VNi3 on top of diamond(111) was studied in r2SCAN with HSE06 band edges (remark: this method failed its lab check), where its Φ_Bn equals 4.45 eV and its Φ_Bp equals 0.85 eV.

lanthanum niobate (110) [C2/c] contacted by Ti2AlC(0001) [P63/mmc] was studied in r2SCAN+rVV10 with HSE06 band edges (remark: this method failed a lab check: a barrier's change between two metals on one substrate), where its Φ_Bn equals 0.48 eV and its Φ_Bp equals 4.79 eV.

Zr3GeO8(001) [I-42m] contacted by Ta3Al2C(100) [P4132] was studied in r2SCAN+rVV10 with HSE06 band edges (remark: this method failed a lab check: a barrier's change between two metals on one substrate), where its Φ_Bn equals 1.21 eV and its Φ_Bp equals 4.51 eV.

Within r2SCAN with hybrid band edges, gallium nitride covered by amorphous La0.7Si0.3O1.41N0.16 (remark: a learned potential made the glass; this method failed a lab check: barrier for electrons) is found to have a conduction band offset E_c(La0.7Si0.3O1.41N0.16) − E_c(GaN) of 1.976 eV.

Within r2SCAN with HSE06 band edges, lanthanum monosilicide on top of silicon(100), with interfacial Ca (remark: this method failed its lab check) is found to have a Φ_Bn of 0.22 eV and a Φ_Bp of 0.90 eV.

Within r2SCAN with HSE06 band edges, YGa on top of AlGaN2(10-10) (remark: this method failed its lab check) is found to have a Φ_Bn of 1.92 eV and a Φ_Bp of 2.27 eV.

hafnium monosilicide on top of H-terminated diamond(100) was studied in r2SCAN with HSE06 band edges (remark: this method failed its lab check), where its Φ_Bn equals 4.67 eV and its Φ_Bp equals 0.63 eV.

YAg on top of 6H-SiC(0001) was studied in r2SCAN with HSE06 band edges (remark: this method failed its lab check), where its Φ_Bn equals 0.99 eV and its Φ_Bp equals 1.92 eV.

Within r2SCAN+rVV10 with HSE06 band edges, the strontium molybdate (112)–gold(001) interface is found to have a Φ_Bn of 1.70 eV.

RuZn3 on top of 6H-SiC(000-1) was studied in r2SCAN with HSE06 band edges (remark: this method failed its lab check), where its Φ_Bn equals 0.83 eV and its Φ_Bp equals 2.08 eV.

the niobium pentoxide (111)–strontium(111) interface was studied in r2SCAN+rVV10 with HSE06 band edges, where its Φ_Bn equals 0.25 eV.

MoIr on top of 4H-SiC(0001) was studied in r2SCAN with HSE06 band edges (remark: this method failed its lab check), where its Φ_Bn equals 1.38 eV and its Φ_Bp equals 1.75 eV.

Within r2SCAN meta-GGA, C49-TiSi2(010)/Si0.5Ge0.5(001) contact with W replacing Ti at the interface (1.62 x 10^14 cm^-2) (remark: an idealized interface; this method failed its lab check) is found to have an electron barrier height of 0.35 eV and a Schottky barrier height for holes of 0.24 eV.

VCoSi on top of AlGaN2(0001) was studied in r2SCAN with HSE06 band edges (remark: this method failed its lab check), where its Φ_Bn equals 1.58 eV and its Φ_Bp equals 2.61 eV.

WSi2 on Si(001), with segregated Pt was studied in r2SCAN with HSE06 band edges (remark: this method failed its lab check), where its Φ_Bn equals 0.77 eV and its Φ_Bp equals 0.35 eV.

TiAl3 on ZnSe(001) was studied in r2SCAN with HSE06 band edges (remark: this method failed its lab check), where its Φ_Bn equals 0.84 eV and its Φ_Bp equals 1.45 eV.

Se_Ge at the NiGe(101)/Ge(111) interface (1.79 x 10^14 cm^-2) was studied in r2SCAN meta-GGA (remark: an idealized interface; this method failed its lab check), where its electron barrier height equals 0.16 eV and its Schottky barrier height for holes equals 0.20 eV.

P4/mmm FeNi(001) on P63/mmc MoTe2(0001) was studied in r2SCAN+rVV10 with HSE06 band edges (remark: this method failed a lab check: a barrier's change between two metals on one substrate), where its Φ_Bn equals 0.40 eV and its Φ_Bp equals 0.81 eV.

gadolinium disilicide on top of silicon(100), with interfacial Ge was studied in r2SCAN with HSE06 band edges (remark: this method failed its lab check; 4f levels left out), where its Φ_Bn equals 0.44 eV and its Φ_Bp equals 0.67 eV.

divanadium carbide on top of germanium(100) was studied in r2SCAN with HSE06 band edges (remark: this method failed its lab check), where its Φ_Bn equals 0.59 eV and its Φ_Bp equals 0.06 eV.

Within r2SCAN with HSE06 band edges, niobium-tin on top of H-terminated diamond(100) (remark: this method failed its lab check) is found to have a Φ_Bn of 4.89 eV and a Φ_Bp of 0.40 eV.

Within r2SCAN with HSE06 band edges, ScGa3 on top of aluminum antimonide (001) (remark: this method failed its lab check) is found to have a Φ_Bn of 1.16 eV and a Φ_Bp of 0.41 eV.

Within r2SCAN with HSE06 band edges, IrGe on GaAs(110) (remark: this method failed a lab check: a barrier's change between two contacts on one III–V crystal; this method failed a lab check: a barrier's change between two nitrides or other such compounds on Si or Ge) is found to have a Φ_Bn of 0.72 eV and a Φ_Bp of 0.51 eV.

Within r2SCAN with HSE06 band edges, Pb on AlP(001) (remark: this method failed a lab check: a barrier's change between two contacts on one III–V crystal; this method failed a lab check: a barrier's change between two nitrides or other such compounds on Si or Ge) is found to have a Φ_Bn of 1.01 eV and a Φ_Bp of 1.25 eV.

Se_(Ge,Si) at the CoSi2(001)/Si0.5Ge0.5(001) interface (1.62 x 10^14 cm^-2) was studied in r2SCAN meta-GGA (remark: a lone dopant may differ; an idealized interface; this method failed its lab check), where its electron barrier height equals 0.48 eV and its Schottky barrier height for holes equals 0.12 eV.

Within r2SCAN with HSE06 band edges, cadmium on top of cadmium sulfide (10-10) (remark: this method failed a lab check: a barrier's change between two contacts on one III–V crystal; this method failed a lab check: a barrier's change between two nitrides or other such compounds on Si or Ge) is found to have a Φ_Bn of 0.34 eV and a Φ_Bp of 1.82 eV.

the ruthenium dioxide (110)/1L-PdSe2 contact was studied in r2SCAN+rVV10 with HSE06 band edges (remark: this method failed a lab check: a barrier's change between two contacts, against spectra), where its Φ_Bn equals 1.264 eV and its Φ_Bp equals 0.981 eV.

Within r2SCAN+rVV10 with HSE06 band edges, ruthenium diarsenide (010) [Pnnm] contacted by trititanium aluminide (20-21) [P63/mmc] (remark: this method failed a lab check: a barrier's change between two metals on one substrate) is found to have a Φ_Bn of -0.02 eV and a Φ_Bp of 1.02 eV.

Sc5Sn3 on top of 6H-SiC(0001) was studied in r2SCAN with HSE06 band edges (remark: this method failed its lab check), where its Φ_Bn equals 0.93 eV and its Φ_Bp equals 1.98 eV.

Within r2SCAN+rVV10 with HSE06 band edges, NaTmS2(0001) [R-3m] contacted by Ru7B3(0001) [P63mc] (remark: this method failed a lab check: a barrier's change between two metals on one substrate; 4f levels left out) is found to have a Φ_Bn of 0.73 eV and a Φ_Bp of 2.43 eV.

P4/mmm TiAlN2(110) [rock salt (100)] on R-3m KDyS2(10-14) was studied in r2SCAN+rVV10 with HSE06 band edges (remark: this method failed a lab check: a barrier's change between two metals on one substrate; 4f levels left out), where its Φ_Bn equals 0.20 eV and its Φ_Bp equals 2.96 eV.

Within r2SCAN+rVV10 with HSE06 band edges, Cmcm Pd3S(001) on I4/mmm Sr3Ti2O7(001) (remark: this method failed a lab check: a barrier's change between two metals on one substrate) is found to have a Φ_Bn of 1.38 eV and a Φ_Bp of 2.08 eV.